Computed values

1. La2SiO5 in P21/c: r2SCAN average volume per atom 14.7 Å3/atom